Computed values

Crystal	System	Method	Remark	Result
amorphous InGaZnO4 generated with a cooling rate of 3 K/ps	O atom (bonded to 1 In, 1 Ga and 1 Zn; 3.21 Å from the defect) at an O vacancy (charge 0; the missing O was bonded to 1 Ga and 2 Zn; nearest metals Zn at 1.5 Å, Ga at 1.7 Å, Zn at 1.9 Å, Zn at 3.2 Å and Zn at 3.5 Å)	r²SCAN	not checked against measurements; a learned potential made the glass; with the core hole its sign may differ	initial-state oxygen 1s core-electron binding energy minus its mean value in the film without defects -0.70 eV; initial-state contribution to the O 1s binding energy shift, referenced to the same atom with no defect present -0.09 eV
a-SiO2 (4.1 OH/nm²)	MoCl5 adsorbed on a full inhibitor layer of pivalic acid (bound by tBuCOOH + OH* → C5H9O2* + H2O; 2.8 per nm²), less one molecule per cell,, 1.45 nm² supercell, gas pressure 10 Pa	transition-state theory on optB88-vdW//r2SCAN+rVV10	not checked against measurements; one patch of a glass that a learned potential made; the slab has a lower form; with estimated vibrations	log10 of the equilibrium fractional coverage by the intact molecule at 400 °C, ignoring reactions -4.6